Simulation summary

ordered In0.25Al0.75P [P-43m], Pt at the In position, ordered phase of the alloy by r2SCAN with HSE06 band edges (remark: such peaks were too low in GaN) -> luminescence band maximum for radiative capture of a hole by the defect with charge -1 1.19 eV